First-principles data

Formula  Symmetry  Case  experiment  Method  Remark  Result
tetragonal ZnCdGe2P4  I-4  Cl_i  -  r2SCAN, against HSE06's band edges  -  defect donor level below the conduction band edge 0.53 eV; depth of the defect's deepest level from the nearer band edge 0.53 eV
hexagonal CuYCaAs2  P6_3mc  -  -  r²SCAN  -  ρ 5.20 g/cm^3; energy relative to competing phases 25 meV per atom; cohesion energy 4.44 eV per atom; D(EF) 0.02 per eV per atom
monoclinic SbAs3Te6  P2_1/m  -  -  HSE  -  computed minimum direct band gap 0.43 eV; computed electronic band gap Eg with SOC included 0.25 eV
BiIn3Te2  I4/mmm  -  -  HSE  -  computed electronic band gap 0.00 eV
Pb7In16ZrO40  Fmm2  -  -  r²SCAN  -  volume per atom 14.9 Å3/atom
orthorhombic Mg5Sc  Cmmm  (151) facet  -  r²SCAN  -  vacuum work function 3.62 eV
orthorhombic ZnYRbS3  Cmcm  -  -  r2SCAN+rVV10  -  rigidity modulus 20 GPa; Young's modulus E 50 GPa
tetragonal Ni6GeSi  P4/mmm  -  -  r²SCAN  the magnetic order is undecided  magnetic moment 0.03 μB per atom
tetragonal SnMgRb2Te4  I-42m  (301) facet  -  r²SCAN  may be polar  surface energy per unit area 0.29 J/m2
rhombohedral Nb2Hf2C3  R-3m  (10-14) facet  -  r²SCAN  -  vacuum work function 3.32 eV
monoclinic Ir2Y5O12  C2/m  -  -  r²SCAN  -  formation energy per atom -2.87 eV per atom
orthorhombic Zr2MgS4  Cmmm  -  -  r²SCAN  -  ρ 4.02 g/cm^3; energy relative to competing phases 112 meV per atom; cohesion energy 5.26 eV per atom; D(EF) 0.31 per eV per atom
orthorhombic CdRbBr3  Pnma  -  density 4.68 g/cm³ (NH4CdCl3 type)  r²SCAN  -  ρ 4.55 g/cm^3; energy relative to competing phases -17 meV per atom; cohesion energy 2.63 eV per atom
rhombohedral IrNaSe2  R-3m  (10-14) facet  -  r2SCAN+rVV10  -  surface energy per unit area 0.77 J/m2
tetragonal PbGa4Sb2Te  I-42m  -  -  HSE06+D3  -  formation energy per atom -0.10 eV per atom
orthorhombic Ga6La4O15  Ima2  -  -  a calculation of effective masses (r2SCAN on HSE06's structure, without spin-orbit coupling)  -  magnitude of the exchange splitting of the conduction band edge 0.00 eV; interband spacing to the next-higher band at the electron band edge 1.26 eV; minimum energy spacing between the highest and second-highest valence bands near the band edge 0.00 eV; effective hole mass mh* along the direction of smallest mass 7.37 mₑ; effective hole mass mh* along the direction of largest mass 24.74 mₑ; energy separation between the VBM and the opposite-spin valence band edge 0.00 eV